Computed values

crystal  space group  system  method  remark  result
ReSTe  F-43m  -  LAK  doubtful: it includes the strain energy of another functional's geometry  formation energy -0.40 eV per atom
ScNb2Si2  P4/mbm  -  HSE06 hybrid DFT  -  formation energy -0.83 eV per atom
ZrTi2AgN  P4/mmm  -  DFT (PBEsol)  -  compression modulus 172 GPa
Mg2LaZn4  I4/mmm  -  vdW-DF3-opt2  -  mean atomic volume 19.1 Å³/atom
TaRuAs  F-43m  -  DFT-LDA  doubtful  low-frequency dielectric constant 30.9
Au4Si  I-42m  -3% uniaxial strain along [110]  DFT (PBEsol)  without LO-TO splitting  highest-frequency Γ mode without LO–TO splitting 334 cm⁻¹
ScMo5  Cmmm  -  HSE03+SOC  -  calculated VBM–CBM gap 0.00 eV
NbTa2C2  R-3m  lattice parameters set to NbV2C2 values  DFT (PBEsol)  -  average DOS within approximately ±0.2 eV of the Fermi level 0.290 states/eV per atom